{"formula": "Rh5Sn", "sg": "C2/m", "xc": "PBEsol", "electronic density of states near the Fermi level (within about 0.2 eV) [states/eV per atom]": 1.352}